First-principles data

cubic Zn$_{3}$CuTe$_{4}$ [P-43m], +2% biaxial strain parallel to (110), zero out-of-plane strain by TM → D(E) averaged from about 0.2 eV below to about 0.2 eV above E$_{F}$ 0.548 states/eV per atom
tetragonal In$_{2}$Zn$_{2}$NiPdTi$_{2}$ [P-4m2] by LDA → D(E) averaged from about 0.2 eV below to about 0.2 eV above E$_{F}$ 0.521 states/eV per atom
rhombohedral RhInTe$_{2}$ [R-3m], using the AuRhTe$_{2}$ cell parameters by GGA-PBEsol → D(E) averaged from about 0.2 eV below to about 0.2 eV above E$_{F}$ 0.424 states/eV per atom, average Fermi velocity 5.704 10⁵ m/s, Drude plasma energy ħω_p averaged over directions 4.117 eV, intraband plasma frequency ω$_{p}$ (E ∥ ab) 4.532 eV, intraband plasma frequency ω$_{p}$ (E ∥ c) 3.126 eV, product of resistivity and electron mean free path, averaged over directions 19.88 10⁻¹⁶ Ω m²
HfYB4 [Pmmm] by WC → D(E) averaged from about 0.2 eV below to about 0.2 eV above E$_{F}$ 0.204 states/eV per atom
tetragonal AlZnIr$_{2}$ [P4/mmm] by HISS+SOC → D(E) averaged from about 0.2 eV below to about 0.2 eV above E$_{F}$ 0.173 states/eV per atom
orthorhombic Sc$_{4}$As$_{3}$Te [Cmmm] by r²SCAN → D(E) averaged from about 0.2 eV below to about 0.2 eV above E$_{F}$ 0.275 states/eV per atom
tetragonal Al$_{5}$Cu [P4/mmm] by GGA-PBEsol (remark: doubtful) → D(E) averaged from about 0.2 eV below to about 0.2 eV above E$_{F}$ 0.337 states/eV per atom
TaW2MoAs4 [Amm2] by r²SCAN → D(E) averaged from about 0.2 eV below to about 0.2 eV above E$_{F}$ 0.385 states/eV per atom
Zr3N2 [R-3m] by r²SCAN → D(E) averaged from about 0.2 eV below to about 0.2 eV above E$_{F}$ 0.427 states/eV per atom
δ-tungsten mononitride, [0001], [1-100] shear strain component = +0.75% by r²SCAN → D(E) averaged from about 0.2 eV below to about 0.2 eV above E$_{F}$ 0.492 states/eV per atom, average Fermi velocity 7.374 10⁵ m/s, E(ε) − E(0) 0.213 meV atom⁻¹, shearing stress 0.910 GPa
tetragonal ZrYC$_{2}$ [P4/mmm] by r2SCAN+D3(BJ) → D(E) averaged from about 0.2 eV below to about 0.2 eV above E$_{F}$ 0.433 states/eV per atom, average Fermi velocity 6.245 10⁵ m/s, Drude plasma energy ħω_p averaged over directions 5.803 eV, intraband plasma frequency ω$_{p}$ (E ∥ ab) 5.849 eV, intraband plasma frequency ω$_{p}$ (E ∥ c) 5.710 eV, product of resistivity and electron mean free path, averaged over directions 9.788 10⁻¹⁶ Ω m²
orthorhombic PtNb [Amm2], +1% strain applied along the [001] axis by r2SCAN+SOC → D(E) averaged from about 0.2 eV below to about 0.2 eV above E$_{F}$ 0.876 states/eV per atom
orthorhombic VHfN$_{2}$ [Pmmn] by OFR2 (remark: not the ground state; doubtful) → D(E) averaged from about 0.2 eV below to about 0.2 eV above E$_{F}$ 0.608 states/eV per atom
tetragonal AuZrGe$_{2}$ [P4/mmm] by OFR2 → D(E) averaged from about 0.2 eV below to about 0.2 eV above E$_{F}$ 0.393 states/eV per atom
orthorhombic Mo$_{2}$RuNb [Imm2] by HSE12s → D(E) averaged from about 0.2 eV below to about 0.2 eV above E$_{F}$ 0.668 states/eV per atom, average Fermi velocity 5.233 10⁵ m/s
orthorhombic titanium nickelide [Pmma], using the TiPd cell parameters by WC → D(E) averaged from about 0.2 eV below to about 0.2 eV above E$_{F}$ 1.242 states/eV per atom, average Fermi velocity 2.471 10⁵ m/s
tetragonal CuPdHf$_{2}$ [P4/mmm] by LDA+SOC → D(E) averaged from about 0.2 eV below to about 0.2 eV above E$_{F}$ 0.913 states/eV per atom, average Fermi velocity 3.238 10⁵ m/s
rock-salt NbC [Fm-3m], +0.75% uniaxial strain along [111] by optB88-vdW → D(E) averaged from about 0.2 eV below to about 0.2 eV above E$_{F}$ 0.381 states/eV per atom, average Fermi velocity 7.799 10⁵ m/s, E(ε) − E(0) 0.791 meV atom⁻¹, σ$_{uniaxial}$ (tensile > 0) 3.054 GPa
MoS3 [Imma], -2% biaxial strain in the (001) plane by r2SCAN-L → D(E) averaged from about 0.2 eV below to about 0.2 eV above E$_{F}$ 0.745 states/eV per atom
orthorhombic MoHf$_{2}$ [Cmcm], under uniaxial strain of +2% in the [010] direction, other dimensions fixed by LAK → D(E) averaged from about 0.2 eV below to about 0.2 eV above E$_{F}$ 1.059 states/eV per atom
cubic Co$_{7}$Rh [Fm-3m], using the RhCu$_{7}$ cell parameters by rSCAN → D(E) averaged from about 0.2 eV below to about 0.2 eV above E$_{F}$ 0.752 states/eV per atom, spin polarization near the Fermi level -61.56 %, largest on-site spin moment 1.986 μB
tetragonal Fe$_{2}$Sr$_{2}$OS$_{2}$H$_{2}$ [I4/mmm], using the Sr$_{2}$Fe$_{2}$OS$_{2}$F$_{2}$ cell parameters by GGA-PBEsol → D(E) averaged from about 0.2 eV below to about 0.2 eV above E$_{F}$ 0.534 states/eV per atom, spin polarization near the Fermi level -28.59 %, largest on-site spin moment 2.912 μB
triclinic Au$_{2}$P$_{2}$Se$_{3}$S [P1] by vdW-DF-cx → D(E) averaged from about 0.2 eV below to about 0.2 eV above E$_{F}$ 0.225 states/eV per atom
Ti3MoCu2 [P4/mmm] by HSE → D(E) averaged from about 0.2 eV below to about 0.2 eV above E$_{F}$ 0.847 states/eV per atom
tetragonal In$_{2}$Cu$_{4}$TiMg [P4/mmm] by r²SCAN → D(E) averaged from about 0.2 eV below to about 0.2 eV above E$_{F}$ 0.320 states/eV per atom
rhombohedral Pd$_{2}$SrSb [R-3m] by HSE → D(E) averaged from about 0.2 eV below to about 0.2 eV above E$_{F}$ 0.370 states/eV per atom, average Fermi velocity 6.920 10⁵ m/s
Sr2Ir2AlSi [P4mm], -1.5% biaxial strain in the (001) plane by SCAN → D(E) averaged from about 0.2 eV below to about 0.2 eV above E$_{F}$ 0.524 states/eV per atom, E(ε) − E(0) 6.770 meV atom⁻¹, mean biaxial stress (tension positive) -3.097 GPa
monoclinic Cr$_{2}$CP$_{2}$ [C2/m], using the V$_{2}$CP$_{2}$ cell parameters by vdW-DF-cx → D(E) averaged from about 0.2 eV below to about 0.2 eV above E$_{F}$ 0.854 states/eV per atom
cubic ZnAgRuV [F-43m] by HSEsol → D(E) averaged from about 0.2 eV below to about 0.2 eV above E$_{F}$ 0.216 states/eV per atom, spin polarization near the Fermi level -17.98 %, largest on-site spin moment 1.905 μB
hexagonal InSc$_{4}$C$_{2}$S [P-6m2] by LAK → D(E) averaged from about 0.2 eV below to about 0.2 eV above E$_{F}$ 0.172 states/eV per atom
cubic RhRuHf$_{2}$ [Fm-3m] by WC+SOC → D(E) averaged from about 0.2 eV below to about 0.2 eV above E$_{F}$ 0.802 states/eV per atom, average Fermi velocity 3.851 10⁵ m/s
trigonal Rh$_{2}$Cu [P-3m1] by HISS → D(E) averaged from about 0.2 eV below to about 0.2 eV above E$_{F}$ 0.645 states/eV per atom, average Fermi velocity 5.756 10⁵ m/s